Computed values

## KZnP (space group #187)
MS1 results
calculated band gap: 1.28 eV

## B2Al2PAs3 (space group #8)
M06-SX results
calculated band gap: 1.08 eV